Calculated properties

- Zn4Si (I-42m): DFT-r2SCAN density ρ 5.700 g/cm^3, average distance from each atom to its closest neighbor 2.474 Å, cell length a 5.801 Å, lattice constant c 5.014 Å, Zn-site bond length averaged over the 2 nearest neighbours 2.493 Å
- AsGeNa (P6₃mc, hexagonal): DFT-r2SCAN density ρ 4.046 g/cm^3, average distance from each atom to its closest neighbor 2.696 Å, cell length a 3.781 Å, lattice constant c 11.31 Å, As-site bond length averaged over the 3 nearest neighbours 2.508 Å
- Al₄S₂SeTe₃ (P1, triclinic): DFT-r2SCAN density ρ 3.709 g/cm^3, average distance from each atom to its closest neighbor 2.354 Å, cell length a 6.875 Å, lattice constant b 6.999 Å, lattice constant c 7.137 Å, mean Se–neighbor distance (3 nearest neighbors) 2.463 Å
- CMo₄NSi₂ (P3̄m1, trigonal): DFT-PBEsol density ρ 7.782 g/cm^3, average distance from each atom to its closest neighbor 2.236 Å, cell length a 3.029 Å, lattice constant c 12.52 Å, Mo-site bond length averaged over the 3 nearest neighbours 2.113 Å
- Ru₃Zr₅ (P4/mmm, tetragonal): DFT-r2SCAN density ρ 8.473 g/cm^3, average distance from each atom to its closest neighbor 2.827 Å, cell length a 3.279 Å, lattice constant c 13.84 Å, average distance from the Zr site to the atoms in its nearest-neighbour shell 3.089 Å
- S₄SeSr₅ (C2/m, monoclinic): DFT-PBEsol density ρ 3.938 g/cm^3, average distance from each atom to its closest neighbor 2.984 Å, cell length a 14.11 Å, lattice constant b 4.252 Å, lattice constant c 10.42 Å, β (conventional cell) 119.5 deg
- CdScSe2 (P4/mmm): DFT-PBEsol density ρ 6.082 g/cm^3, average distance from each atom to its closest neighbor 2.760 Å, cell length a 3.904 Å, lattice constant c 5.649 Å, Cd-site bond length averaged over the 6 nearest neighbours 2.782 Å
- GaN₂Sc (P1, triclinic): DFT-r2SCAN density ρ 4.601 g/cm^3, average distance from each atom to its closest neighbor 1.990 Å, cell length a 5.727 Å, lattice constant b 5.732 Å, lattice constant c 5.751 Å, mean Ga–neighbor distance (4 nearest neighbors) 1.977 Å
- AlCu₂Ni (Pmm2, orthorhombic): DFT-r2SCAN density ρ 7.554 g/cm^3, average distance from each atom to its closest neighbor 2.466 Å, cell length a 2.709 Å, lattice constant b 3.262 Å, lattice constant c 5.292 Å, Al-site bond length averaged over the 12 nearest neighbours 2.563 Å
- AsNiY (P6₃/mmc, hexagonal): DFT-r2SCAN density ρ 6.795 g/cm^3, average distance from each atom to its closest neighbor 2.556 Å, cell length a 4.019 Å, lattice constant c 7.775 Å, Ni-site bond length averaged over the 3 nearest neighbours 2.320 Å
- HfW₃ (P4/mmm, tetragonal): DFT-r2SCAN density ρ 18.00 g/cm^3, average distance from each atom to its closest neighbor 2.797 Å, cell length a 4.577 Å, lattice constant c 3.215 Å, W-site bond length averaged over the 8 nearest neighbours 2.797 Å
- Au₄LiNi (P4/mmm, tetragonal): DFT-r2SCAN density ρ 15.19 g/cm^3, average distance from each atom to its closest neighbor 2.696 Å, cell length a 2.815 Å, lattice constant c 11.78 Å, Li-site bond length averaged over the 12 nearest neighbours 2.768 Å